First-principles data

A Cl atom (bonded to Ti, and to Ti of the surface; one of 3 alike) of intact adsorbed TiCl4 on clean anatase TiO2(101) surface (coverage 0.86 per nm²) was studied in r²SCAN+rVV10, where its bond distance R(Cl–Ti) equals 2.55 Å, its d(Cl–Ti_surf) equals 2.41 Å and its z − z(top heavy atom of the adsorbate-free surface) equals 1.6 Å.